Calculated properties

Task: estimate the PBEsol result for ordered Mg0.5Zn0.5S0.25Se0.75 (P3m1) (-2% uniaxial strain parallel to [11-20]) (remark: without LO-TO splitting).
Answer: highest phonon wavenumber at q = 0 (without LO–TO splitting) 369 cm⁻¹

Task: estimate the r2SCAN result for Sn2RuNiLa (I-4m2) (remark: without LO-TO splitting).
Answer: highest phonon wavenumber at q = 0 (without LO–TO splitting) 242 cm⁻¹

Task: estimate the HSE06 result for Co3Sr2Ge (R-3m) (remark: doubtful: the cell isn't fully relaxed; without LO-TO splitting).
Answer: highest phonon wavenumber at q = 0 (without LO–TO splitting) 156 cm⁻¹

Q: What does r2SCAN+D3(BJ)-ATM give for BeO2 (Pa-3) (remark: without LO-TO splitting)?
A: The highest phonon wavenumber at q = 0 (without LO–TO splitting) is 970 cm⁻¹.